Computed values

hybrid DFT (HSE06) predicts that the As1 Ba1 F1 Mg1(100) surface (P4/nmm) (film 13.1 angstroms in thickness) has an E<sub>vac</sub> − E<sub>CBM</sub> of 2.09 eV. mBEEF predicts that the Fr1 Lu1 Se2(11-20) surface (R-3m) (film 8.2 angstroms in thickness) has an E<sub>vac</sub> − E<sub>CBM</sub> of 1.95 eV. DFT-PBEsol gives the Ag2 S3 Si1(100) surface (Cmc2<sub>1</sub>) (film 17.1 angstroms in thickness) an E<sub>vac</sub> − E<sub>CBM</sub> of 4.16 eV. DFT (r2SCAN) predicts that the Ag1 Ca1 La1 Te3(010) surface (P2<sub>1</sub>/m) (film 4.3 angstroms in thickness) has an E<sub>vac</sub> − E<sub>CBM</sub> of 3.56 eV. DFT (LDA) predicts that the (010) surface of CdGePAs (Cc) (12.4 Å film) has an E<sub>vac</sub> − E<sub>CBM</sub> of 4.60 eV. hybrid DFT (HSE06) gives a thin (001)-oriented layer of TlCO₂H (thickness ≈ 9 Å, Se substituted for the outermost O) an E<sub>vac</sub> − E<sub>CBM</sub> of 3.34 eV. PBEsol+D3(BJ) gives the Ge1 Mg2 N4 Si1(110) surface (Pmn2<sub>1</sub>) (film 8.4 angstroms in thickness) an E<sub>vac</sub> − E<sub>CBM</sub> of 2.48 eV. hybrid DFT (HSE06) gives the Ir1 Ni1 O4(001) surface (P2/c) (film 10.0 angstroms in thickness) (remark: doubtful) an E<sub>vac</sub> − E<sub>CBM</sub> of 6.14 eV. HISS gives the (001) surface plane of zirconium disulfide (ZrS<sub>2</sub>) (Fd-3m) (film 5.1 angstroms in thickness) an E<sub>vac</sub> − E<sub>CBM</sub> of 4.33 eV. TM predicts that the (10-11) surface plane of potassium calcium bromide (KCaBr<sub>3</sub>) (R-3) (film 12.5 angstroms in thickness) has an E<sub>vac</sub> − E<sub>CBM</sub> of 1.98 eV. r²SCAN+D3(BJ) predicts that the Cd1 Ga2 Ge1 O6(001) surface (C2/c) (film 10.5 angstroms in thickness) has an E<sub>vac</sub> − E<sub>CBM</sub> of 5.14 eV. DFT (LDA) gives the (11-20) surface of CdHgSeTe (R3m) (8.9 Å film) an E<sub>vac</sub> − E<sub>CBM</sub> of 4.64 eV. r²SCAN+D3(BJ) predicts that the (100) surface of Mg2C3 (C2/m) (18.6 Å film) has an E<sub>vac</sub> − E<sub>CBM</sub> of 2.99 eV. BEEF-vdW gives a sheet of In8TeS2Se5 (Pm) (2 layers) (remark: doubtful) an E<sub>vac</sub> − E<sub>CBM</sub> of 4.65 eV. HSE12s gives the (311) surface plane of barium hexaboride (BaB<sub>6</sub>) (Pm-3m) (film 5.1 angstroms in thickness) an E<sub>vac</sub> − E<sub>CBM</sub> of 2.81 eV. DFT (LDA) gives an ultrathin sheet of B1 O3 Sb1 an E<sub>vac</sub> − E<sub>CBM</sub> of 2.53 eV. r²SCAN+rVV10 gives the ordered Sr<sub>0.5</sub>Ca<sub>1.5</sub>Ge(110) surface (Pmc2<sub>1</sub>) (film 12.8 angstroms in thickness) an E<sub>vac</sub> − E<sub>CBM</sub> of 2.11 eV. vdW-DF-cx gives the Bi1 N1 Sr2 Zn1(010) surface (P2<sub>1</sub>/m) (film 4.2 angstroms in thickness) an E<sub>vac</sub> − E<sub>CBM</sub> of 1.42 eV. hybrid DFT (HSE06) gives the (100) surface plane of rubidium difluoroiodate (RbIO<sub>2</sub>F<sub>2</sub>) (Pca2<sub>1</sub>) (film 12.7 angstroms in thickness) an E<sub>vac</sub> − E<sub>CBM</sub> of 1.38 eV. DFT (LDA) gives the Ba1 Ca2 P2(10-11) surface (P-3m1) (film 14.5 angstroms in thickness) an E<sub>vac</sub> − E<sub>CBM</sub> of 2.17 eV. hybrid DFT (HSE06) predicts that the Ir1 S1 Sb1(100) surface (Pca2<sub>1</sub>) (film 12.1 angstroms in thickness) has an E<sub>vac</sub> − E<sub>CBM</sub> of 4.49 eV. r²SCAN+D3(BJ) gives the Ag2 O6 Te1 Zn2(010) surface (C2/m) (film 4.6 angstroms in thickness) an E<sub>vac</sub> − E<sub>CBM</sub> of 3.92 eV. hybrid DFT (HSE06) gives the (100) surface plane of barium chromate (BaCrO<sub>4</sub>) (I4<sub>1</sub>/amd) (film 7.8 angstroms in thickness) an E<sub>vac</sub> − E<sub>CBM</sub> of 3.66 eV. r²SCAN+D4 predicts that the epsilon-indium sulfide(10-10) surface (film 7.6 angstroms in thickness) has an E<sub>vac</sub> − E<sub>CBM</sub> of 4.68 eV. TM predicts that the Au1 La1 S1 Sr1 Te2(010) surface (Cmcm) (film 14.4 angstroms in thickness) has an E<sub>vac</sub> − E<sub>CBM</sub> of 2.88 eV. HSE12s predicts that the (11-20) surface plane of cadmium sulfide (CdS) (R3m) (film 4.1 angstroms in thickness) has an E<sub>vac</sub> − E<sub>CBM</sub> of 3.46 eV. Experiment gives CdS (P63mc) an electron affinity of 4.5 eV (approximate value). hybrid DFT (HSE06) predicts that the C3 Hf1 Si2(100) surface (Imm2) (film 9.6 angstroms in thickness) has an E<sub>vac</sub> − E<sub>CBM</sub> of 3.04 eV. DFT-PBEsol gives the Al2 As3 Ga1(100) surface (Pmn2<sub>1</sub>) (film 12.1 angstroms in thickness) an E<sub>vac</sub> − E<sub>CBM</sub> of 4.31 eV. r²SCAN+D3(BJ) predicts that a sheet of VPt2S3Se3 (Cm) (2 layers) (remark: doubtful) has an E<sub>vac</sub> − E<sub>CBM</sub> of 4.92 eV. hybrid DFT (HSE06) predicts that the (11-20) surface of BaAgP (P63/mmc) (6.6 Å film) has an E<sub>vac</sub> − E<sub>CBM</sub> of 3.18 eV. DFT-PBEsol predicts that the (010) surface plane of iron(II) niobate (FeNb<sub>2</sub>O<sub>6</sub>) (C2/m) (film 3.7 angstroms in thickness) has an E<sub>vac</sub> − E<sub>CBM</sub> of 4.36 eV. DFT-PBEsol gives the NiAs-type barium oxide(11-20) surface (P6<sub>3</sub>/mmc) (film 7.5 angstroms in thickness) an E<sub>vac</sub> − E<sub>CBM</sub> of 0.75 eV. In experiments on BaO (Fm-3m), the electron affinity is 1.3 eV.